Simulation summary

Formula & Symmetry & System & Method & Average DOS within approximately ±0.2 eV of the Fermi level [states/eV per atom] \\
\hline
LaScNi4In2 & P-6m2 & with the lattice vectors of LaYNi4In2 & DFT-r2SCAN & 0.651 \\